First-principles data

[r²SCAN+rVV10] Pt₂SeS₃ [C2/m, no. 12]: ratio of bulk to shear moduli (K/G) = 1.82, longitudinal sound velocity vL = 3.19 km s⁻¹, transverse sound velocity = 1.79 km s⁻¹, mean sound velocity vm = 2.00 km s⁻¹, Debye temperature = 217 K, minimum lattice thermal conductivity = 0.50 W m⁻¹ K⁻¹
[r²SCAN] Hf₂Ni₇ [C2/m, no. 12]: shear modulus of elasticity = 85.5 GPa, Young's modulus (Y) = 226 GPa, Poisson's ratio = 0.32, calculated density = 11.4 g/cm³, bulk modulus of elasticity = 207 GPa, universal anisotropy index (5G_V/GR + KV/KR − 6) = 0.54
[r²SCAN] MgPtCuAu [Pmmm, no. 47]: ε1 at 633 nm = -8.4, imaginary dielectric function ε2(633 nm) = 20
[r²SCAN] Ca₂AlOsO₆ [P2₁/c, no. 14]: magnitude of the Os spin magnetic moment with spin-orbit coupling = 1.27 μ_B